Computed values

## a-In–Ga–Zn–O with cation ratio In:Ga:Zn = 5:1:6, In atom (bonded to 6 O; 2.86 Å from the defect) at interstitial H (charge -1; as H on metal; nearest metals In at 2.1 Å, In at 2.2 Å, In at 2.2 Å, In at 2.9 Å and Zn at 2.9 Å)
HSE06 on r2SCAN geometries results
remark: such values missed their lab check, which had only other elements; a learned potential made the glass; usually not the lowest form at this charge
indium-115 quadrupolar coupling C_Q: -212 MHz

## a-In–Ga–Zn–O with cation ratio In:Ga:Zn = 1:2:1, O atom (bonded to 2 In and 1 Ga; to 1 In and 2 Ga without the defect; 1.98 Å from the defect) at an O vacancy (charge +2; the missing O was bonded to 1 In and 2 Ga; nearest metals In at 1.8 Å, Ga at 1.9 Å, Ga at 2.2 Å, Ga at 3.5 Å and Zn at 3.7 Å)
LAK on r2SCAN geometries results
remark: such values missed their lab check; a learned potential made the glass; includes a lasting rearrangement of the glass
¹⁷O quadrupolar coupling constant C_Q: 5.80 MHz

## free-standing rock-salt (Fm-3m) ZnO(110) slab with 5 cation layers, before adsorption
HSE06 on r2SCAN+rVV10 geometries results
remark: not checked against measurements
energy of the crystal that it was cut from relative to the bulk wurtzite (P63mc) phase: 265.5 meV per cation

## substitutional Si at a site 4.0 Å below the Rh(110) surface
BEEF-vdW on rescaled rev-vdW-DF2 geometries results
remark: the same calculation in rev-vdW-DF2 missed its lab check on pure metals
substitution energy of Si for Rh relative to bulk Si and bulk Rh: -1.39 eV
solute segregation energy (zero at the corresponding site 5.2 Å deep, negative where this site is more stable): -0.04 eV

## (111) surface of TiN with a full NH overlayer where the next nitrogen layer would lie, Hf atom (in Cl3Hf; bonded to 3 Cl, and to 3 N of the surface) of the adsorbed product of the step N-H* + HfCl4 → N-HfCl3* + HCl, coverage 1.08 × 10¹⁴ cm⁻²
r2SCAN+rVV10 results
remark: an idealized termination; the product may have lower forms
minimum Hf–Cl bond length: 2.41 Å
longest Hf–Cl bond length: 2.47 Å
shortest adsorbate–surface Hf–N distance: 2.11 Å
longest adsorbate–surface Hf–N bond: 2.29 Å
perpendicular height above the outermost heavy atom of the adsorbate-free substrate: 1.5 Å

## epsilon-cobalt monosilicide, cobalt antisite on the silicon site (Co<sub>Si</sub>)
RPBE results
remark: not checked against measurements
trace of the relaxation volume tensor: 1.9 Å³
total magnetization change on defect formation: 4.7 μ_B
dE_f/dε for biaxial strain in the (001) plane, tension positive: -29 meV/%
slope of defect formation energy vs. axial tensile strain, uniaxial stress in the [100] direction: -10 meV/%

## a-SiO<sub>2</sub> (4.1 OH/nm²), Si atom (in a molecule with no bond to the surface; bonded to 3 C and Cl) of intact adsorbed SiMe3Cl, coverage 0.69 × 10¹⁴ cm⁻²
HSE06 ΔSCF on r2SCAN+rVV10 geometries results
remark: not checked against measurements; one small patch, and a learned potential made the glass; the surface is metastable, as it has a lower form
ΔE<sub>B</sub>(Si 2p3/2) relative to Si bound to one Cl and 3 C in gaseous (CH3)3SiCl: -0.14 eV

## the reaction CH3C(C)CH2* + O* → CH3C(C)CH* + OH* on Ru(0001)
rev-vdW-DF2 results
remark: not checked against measurements
surface reaction energy ΔE, each adsorbate in its own cell: 0.49 eV

## reaction Mo(Cp)* → Mo* + (Cp)* on Si-terminated tetragonal MoSi2(112)
rev-vdW-DF2 results
remark: this method puts whole depositions too far uphill; the surface itself rearranges
surface reaction energy ΔE, each adsorbate in its own cell: 2.30 eV

## monoclinic hafnium oxide (P2<sub>1</sub>/c), hydrogen interstitial neighboring the fluorine interstitial (H<sub>i</sub>–F<sub>i</sub>), lowest formation energy configuration for each q
r2SCAN results
remark: the supercell may bias an open shell's anisotropy; not checked against measurements
slope of defect formation energy vs. (001) biaxial tensile strain, charge state +1, Fermi level at VBM: -44 meV/%
dE_f/dε (uniaxial stress ∥ [100], tensile ε > 0, q = +1, E<sub>F</sub> = E<sub>VBM</sub>): 38 meV/%

## gas-phase reaction Si(NMe2)3(NEt2) → Si(NHEt)(NMe2)3 + C2H4
r2SCAN-D4//PBE0-D3(BJ) results
remark: not checked against measurements
reaction enthalpy ΔH<sub>r</sub> at T = 298 K: 77.5 kJ/mol

## YAG (Y3Al5O12) (Ia-3d), As on O's site
r2SCAN results
unpaired-electron count n<sub>unp</sub> at a net charge of +5: 0.0
unpaired-electron count n<sub>unp</sub> at a net charge of +4: 1
unpaired-electron count n<sub>unp</sub> at a net charge of +3: 0.0
unpaired-electron count n<sub>unp</sub> at a net charge of +1: 0.0
unpaired-electron count n<sub>unp</sub> at a net charge of 0: 1
unpaired-electron count n<sub>unp</sub> at a net charge of -1: 0.0

## isolated neutral He–Sb atom pair, minimum-energy electronic state among those found
scalar-relativistic r2SCAN results
highest occupied molecular orbital (HOMO) energy at r = 0.35 Å: -6.07 eV
highest occupied molecular orbital (HOMO) energy at r = 0.4 Å: -6.12 eV
highest occupied molecular orbital (HOMO) energy at r = 0.45 Å: -6.16 eV
highest occupied molecular orbital (HOMO) energy at r = 0.5 Å: -6.15 eV
highest occupied molecular orbital (HOMO) energy at r = 0.6 Å: -5.94 eV
highest occupied molecular orbital (HOMO) energy at r = 0.7 Å: -5.59 eV

## otherwise H-covered Si0.75Ge0.25(001)-2×1, reaction SiH2Cl2(g) → SiH2Cl* + Cl* (dissociative adsorption) at the two atoms of one dimer (bare Si and bare Si), 2.41 nm² cell
rev-vdW-DF2//r2SCAN+rVV10 results
remark: r2SCAN+rVV10 missed its lab check on barriers; one random arrangement of the alloy
activation energy from the adsorbed state: 0.09 eV
E<sub>TS</sub> − E(separated reactants): -0.30 eV
reverse barrier height E<sub>b</sub>,rev: 1.92 eV
energetic span of the reaction path (largest rise from any state to a later one): 0.09 eV

## one Mo atom on a substrate-free 1T-PtS<sub>2</sub> single layer with an isolated S vacancy in the upper atomic plane of S, transition state for permeation through the layer
r2SCAN+rVV10 results
energy required to deform the sheet: 5.02 eV

## elementary step *Al(C<sub>2</sub>H<sub>5</sub>) + *H → *Al + *C<sub>2</sub>H<sub>6</sub> on the Al-terminated (110) surface of Al<sub>3</sub>Ti
harmonic transition-state theory on rev-vdW-DF2 results
remark: this method missed its lab check on barriers
common logarithm of the rate constant of the forward reaction in s⁻¹ per site, at 200 °C and unit coverages: -5.0
common logarithm of the rate constant of the forward reaction in s⁻¹ per site, at 300 °C and unit coverages: -1.8
common logarithm of the rate constant of the forward reaction in s⁻¹ per site, at 400 °C and unit coverages: 0.4
log10(k<sub>rev</sub>/s⁻¹) at 300 °C, per site at unit coverages: -2.7

## InGaZnO<sub>4</sub> (amorphous, low density, 5.53 g/cm³), O atom (bonded to 1 Ga and 2 Zn; 3.66 Å from the defect) at an O vacancy (charge +2; the missing O was bonded to 1 In and 2 Ga; nearest metals In at 2.1 Å, Ga at 2.6 Å, Ga at 2.6 Å, In at 3.3 Å and Zn at 3.4 Å)
LAK on r2SCAN geometries results
remark: such values missed their lab check; a learned potential made the glass
¹⁷O quadrupolar coupling constant C_Q: 3.86 MHz

## amorphous In-Ga mixed oxide with a molar In-to-Ga ratio of 3:1, O atom (bonded to 1 In and 2 Ga at 1.92 to 2.11 Å), quenched sample no. 1, free of defects
r2SCAN with semicore states results
remark: such values missed their lab check; a learned potential made the glass
¹⁷O quadrupolar coupling constant C_Q: 3.98 MHz

## dissociative ionization of gaseous MgCl(NH<sub>2</sub>) to MgCl⁺ + NH<sub>2</sub> + 2e⁻ by electron impact
ωB97M-V//ωB97X-D3(BJ) results
remark: not checked against measurements
minimum energy thermochemically required for the reaction at 0 K: 11.23 eV

## H interstitial in amorphous In-Ga-Zn-O (In:Ga:Zn = 4:2:3), charge +1, H bonded to an O whose Zn neighbours lie at 1.98, 2.05, 2.06 Å, next O at 1.78 Å from the H
r2SCAN results
remark: a learned potential made the glass; this method's wavenumbers just missed their lab check
ν_O-H (harmonic): 3235 1/cm
O-H bond length: 0.989 Å
Q<sub>B</sub>(H): 0.61 e

## reaction Mo((CH3)3CN)2(N(CH3)2)2* → Mo((CH3)3CN)2(N(CH3)2)* + N(CH3)2* on Mo/N-terminated β-Mo2N(001)
harmonic transition-state theory on optB88-vdW//rev-vdW-DF2 results
remark: the same calculation in rev-vdW-DF2 missed its lab check on barriers; the program warned about an electronic state
200 °C forward rate constant, log10(k/s⁻¹): 5.9
300 °C forward rate constant, log10(k/s⁻¹): 7.3
400 °C forward rate constant, log10(k/s⁻¹): 8.2
log10(k<sub>rev</sub>/s⁻¹) at 300 °C, per site at unit coverages: 5.1
log10 of the reactive sticking coefficient at 300 °C: 0.0

## Ta(110) with one in four surface atoms substituted by Zn
RPBE results
remark: the added element's arrangement is assumed
E<sub>vac</sub> − E<sub>F</sub>: 4.23 eV

## WF<sub>2</sub> + Cl channel of gas-phase WF<sub>2</sub>Cl dissociation
B2GP-PLYP-D3(BJ)//ωB97X-D3(BJ) results
remark: not checked against measurements; a ground state's spin is unsure
bond dissociation energy at 0 K: 3.93 eV

## clean Si(001)-2×1 with one Ge atom at the nearest top-layer site of the same type, not bonded to the site, reaction GeH4(g) → GeH3* + H* (dissociative adsorption) at the two atoms of one dimer (bare Si and bare Si), A = 2.36 nm² per surface cell
r2SCAN+rVV10 results
remark: this method missed its lab check on barriers
activation energy from the adsorbed state: 0.42 eV
E<sub>TS</sub> − E(separated reactants): -0.11 eV
reverse barrier height E<sub>b</sub>,rev: 2.27 eV
energetic span of the reaction path (largest rise from any state to a later one): 0.42 eV